DFT results

| formula | space group | case | functional | result |
|---|---|---|---|---|
| WMo5Cr2N8 | Cm | - | HSE06 | calculated Eg 0.00 eV |
| AuCuSn2 | #51 | - | PBEsol | cell length a 5.355 angstrom; lattice constant b 4.210 angstrom; c-axis length 7.298 angstrom; density ρ 10.05 g/cm^3; mean nearest-neighbour distance 2.677 angstrom |
| In3GaAs2Sb2 | #160 | uniaxial [11-20] strain of +1% | vdW-DF-cx | mean atomic volume 31.0 A^3/atom |
| GeSi4C4Sn | #44 | (001) in-plane biaxial strain of -2% | PBE | mean atomic volume 12.8 A^3/atom |